Computed values

According to linear response in PBEsol, trigonal Ti<sub>2</sub>ScN<sub>3</sub> (No. 164) has an electron-phonon mass enhancement parameter λ of 0.51. According to linear response in PBEsol, monoclinic Cr<sub>2</sub>Nb<sub>2</sub>C<sub>3</sub> (No. 12) has an electron-phonon mass enhancement parameter λ of 0.42. At the linear response in PBEsol level, Ti6AuIn (Pm-3) shows an electron-phonon mass enhancement parameter λ of 0.51.